Computed values

With r²SCAN, we obtain for Lu2Ge2O7 (No. 2) a Lu 5d orbital occupancy per atom of 1.1, a DOS-weighted average of E − E_VBM over occupied Lu 5d states of -2.90 eV, a Lu 4f orbital occupancy per atom of 14, a DOS-weighted average of E − E_VBM over occupied Lu 4f states of -1.87 eV, a Ge 4s orbital occupancy per atom of 0.5 and a DOS-weighted average of E − E_VBM over occupied Ge 4s states of -7.00 eV.